First-principles data

[LDA] CaC2-type BaO2 (100), 3.8 Å thick layer: surface energy = 1.02 J/m²
[MACE-MPA-0 (machine-learned potential)] CoGa2 (Fddd), (010) surface, 8.7 Å film: surface energy = 1.35 J/m²
[BEEF-vdW] In3N2P (Imm2), (100) surface, 5.6 Å film (remark: doubtful: it includes the strain energy of another functional's geometry): surface energy = 0.94 J/m²
[vdW-DF] Rh5CoAl4 (110) (P4/mmm, tetragonal), 4.2 Å thick layer (remark: doubtful: it includes the strain energy of another functional's geometry): surface energy = 1.82 J/m²
[r²SCAN] Fe5Ga (110) (C2/m, monoclinic), 10.4 Å thick layer: surface energy = 2.48 J/m²
[GAM] Fr2Se (Fm-3m), (110) surface, 6.0 Å film: surface energy = 0.14 J/m²
[sX-LDA] GaInAs2 (110) (Pmc2_1, orthorhombic), 3.6 Å thick layer (remark: doubtful: it includes the strain energy of another functional's geometry): surface energy = 0.53 J/m²
[HSE12s] Ti3Cu2Ga (101) (P4/mmm, tetragonal), 10.8 Å thick layer (remark: doubtful: it includes the strain energy of another functional's geometry): surface energy = 2.06 J/m²